Calculated properties

With MACE-MPA-0 (machine-learned potential), we obtain for TaCo3Al2 (P4/mmm) a volume of 12.5 Å³/atom. With HISS+SOC, we obtain for La4CoBi2 (Cmmm) a volume of 30.8 Å³/atom. Calculations on In3AlSb4 (P3m1) with r²SCAN yield a volume of 33.7 Å³/atom. With r²SCAN+rVV10, we obtain for Nb5S2 (I4/mmm) a volume of 17.1 Å³/atom. With GGA-PBEsol, we obtain for PdPt2CoNi (P4mm) a volume of 13.2 Å³/atom. Calculations on AgCu2In4 (Fmm2) with GGA-PBEsol yield a volume of 19.3 Å³/atom. Calculations on Pt4Ag5 (I4/mmm) with SevenNet-l3i5 (machine-learned potential) yield a volume of 16.8 Å³/atom. Calculations on TaW3N4 (P-6m2) with r²SCAN yield a volume of 10.3 Å³/atom. With GGA-PBEsol, we obtain for ZrAuGa (P-6m2) a volume of 18.1 Å³/atom. Calculations on Ta2Nb5V5 (P2/m) with r²SCAN yield a volume of 16.2 Å³/atom. Calculations on V2MoAu (P4/mmm) with r²SCAN yield a volume of 14.8 Å³/atom. With GGA-PBEsol, we obtain for Mo2Mn3Co (R-3m) a volume of 11.9 Å³/atom.